Al5In3P6As2 (space group C2) was studied in r²SCAN+D3(BJ) (remark: doubtful: it includes the strain energy of another functional's geometry), where its mixing enthalpy with respect to I212121 In₄P₃As and I212121 Al₄P₃As equals 12.59 meV/atom.